| crystal | symmetry | system | theory | calculated bandgap energy [eV] |
|---|---|---|---|---|
| PtSn2Nb2S10 | P-3m1 | at 4 GPa | HSE06+D3(BJ) | 0.00 |